Computed values

We ran r2SCAN+D4 on ordered Cd$_{0.125}$Hg$_{0.5}$Zn$_{0.375}$Te in No. 156 (remark: doubtful: the gap is so narrow that the bands may be inverted) and found that its directionally averaged hole effective mass (harmonic mean) is 0.084 mₑ. When K2CaMgF6 in Fm-3m is calculated with MVS (remark: doubtful), the directionally averaged hole effective mass (harmonic mean) is 3.350 mₑ.